Simulation summary

r²SCAN gives Mg3CdO4 in Cmmm a formation energy per atom of -2.48 eV atom⁻¹. r²SCAN+rVV10 gives Ta$_{3}$S$_{4}$ in No. 156 a formation energy per atom of -1.08 eV atom⁻¹. r²SCAN gives KTP-type KSnO(AsO$_{4}$) a formation energy per atom of -1.78 eV atom⁻¹. r²SCAN predicts that BiRuSe in P21/c has a formation energy per atom of -0.30 eV atom⁻¹. r²SCAN predicts that Mg$_{2}$Hg$_{2}$OF$_{6}$ in No. 227 has a formation energy per atom of -2.65 eV atom⁻¹. r²SCAN predicts that Li2Ba2SrCaSi2N6 in C2/c has a formation energy per atom of -1.10 eV atom⁻¹. r²SCAN gives Sc5AsS6 in P-1 a formation energy per atom of -2.06 eV atom⁻¹. r²SCAN predicts that IrCu$_{3}$ in No. 193 has a formation energy per atom of 0.11 eV atom⁻¹. r²SCAN+rVV10 gives Ba$_{2}$Y$_{9}$B$_{12}$ in No. 150 a formation energy per atom of -0.41 eV atom⁻¹. r²SCAN predicts that HfZr$_{3}$C$_{4}$ in No. 166 has a formation energy per atom of -1.02 eV atom⁻¹. r²SCAN predicts that Cs$_{2}$SnSe$_{3}$ in No. 62 has a formation energy per atom of -1.06 eV atom⁻¹. r²SCAN+U gives CrTi$_{2}$O$_{5}$ in No. 2 a formation energy per atom of -2.97 eV atom⁻¹. r²SCAN+rVV10 predicts that Ge$_{5}$SbTe$_{7}$ in No. 8 has a formation energy per atom of -0.02 eV atom⁻¹. PBEsol gives BaZnSi in No. 187 a formation energy per atom of -0.40 eV atom⁻¹. r²SCAN+rVV10 predicts that NbAsO$_{4}$ in No. 14 has a formation energy per atom of -2.25 eV atom⁻¹. r²SCAN predicts that TiAlSn in No. 129 has a formation energy per atom of -0.31 eV atom⁻¹. r²SCAN+rVV10 gives Mg3Hg2Se5 in I-4m2 a formation energy per atom of -0.95 eV atom⁻¹. r²SCAN predicts that Ru$_{2}$B in No. 187 has a formation energy per atom of -0.17 eV atom⁻¹. r²SCAN+rVV10 predicts that Sc$_{7}$IrBr$_{12}$ in No. 148 has a formation energy per atom of -1.74 eV atom⁻¹. r²SCAN+rVV10 predicts that Cs$_{6}$ICl$_{5}$ in No. 123 has a formation energy per atom of -2.24 eV atom⁻¹. r²SCAN predicts that BiNb$_{3}$O$_{10}$ in No. 70 has a formation energy per atom of -2.23 eV atom⁻¹. r²SCAN gives Pd3Hg in Cmmm a formation energy per atom of -0.12 eV atom⁻¹. r²SCAN+rVV10 gives Cs$_{10}$LiCu$_{4}$Nb$_{4}$AsTe$_{20}$ in No. 5 a formation energy per atom of -0.80 eV atom⁻¹. PBEsol gives BaNbCN in No. 129 a formation energy per atom of -0.71 eV atom⁻¹. r²SCAN predicts that Si39BC39As in Cm has a formation energy per atom of -0.25 eV atom⁻¹. r²SCAN gives SrCa$_{2}$Cd$_{2}$As$_{2}$Se$_{2}$ in No. 166 a formation energy per atom of -1.45 eV atom⁻¹. r²SCAN gives Cs$_{8}$(NO$_{2}$)(N$_{3}$)$_{7}$ in No. 25 a formation energy per atom of -0.29 eV atom⁻¹. HSE06 predicts that Ba3Sn2Te6 in R-3c has a formation energy per atom of -1.17 eV atom⁻¹. r²SCAN+rVV10 predicts that Ta$_{2}$VSe$_{2}$S$_{4}$ in No. 8 has a formation energy per atom of -1.09 eV atom⁻¹. r²SCAN predicts that Rb$_{3}$Sc$_{2}$AlF$_{12}$ in No. 2 has a formation energy per atom of -3.82 eV atom⁻¹. r²SCAN gives Fe2Si in P-3m1 a formation energy per atom of -0.21 eV atom⁻¹. Experiment gives Fe2Si (phase not stated) a formation enthalpy of -77.9 kJ/mol, or -0.269 eV/atom. r²SCAN gives HfZr$_{2}$WC$_{4}$ in No. 186 a formation energy per atom of -0.79 eV atom⁻¹.